Calculated properties

Calculations on Ga₂P₂HCl (#31) with r2SCAN+rVV10 yield a ΔEf of -0.61 eV/atom. Calculations on Ni3Ga3Bi (P-3m1) with r2SCAN meta-GGA yield a magnetic moment of 0.00 μB per atom.